Computed values

With DFT-PBEsol, we obtain for orthorhombic Al2GaP2As (Imm2) (shear strain of +3% between the [001] and [100] directions) a minimum optical phonon frequency ω_min at the Γ point (imaginary modes negative) of 97.07 cm^-1.

Calculations on tetragonal Ga2InN3 (I-4m2) with DFT-r2SCAN yield a minimum optical phonon frequency ω_min at the Γ point (imaginary modes negative) of 126.5 cm^-1.

With MACE-MPA-0 (machine-learned potential), we obtain for rhombohedral ordered HgS0.8Se0.2 (R3m) a minimum optical phonon frequency ω_min at the Γ point (imaginary modes negative) of 17.63 cm^-1.

Calculations on trigonal tellurium (P3_221) with DFT-PBE yield a minimum optical phonon frequency ω_min at the Γ point (imaginary modes negative) of 81.50 cm^-1.